With HSE06, we obtain for the Zr_Y defect (next to 2 Au and 4 Se) in Y5AuSe4 (I4/m, #87) (on 1 of 20 sublattice sites) a density of states within about 0.4 eV of the Fermi level of 0.315 states/eV per atom.